Simulation summary

| crystal | symmetry | case | method | substitution energy [eV] |
|---|---|---|---|---|
| MnFePtNi$_{5}$ | Pmmm | Mo incorporated on the Mn sublattice, sublattice concentration 1/4 | GGA-PBEsol | 0.33 |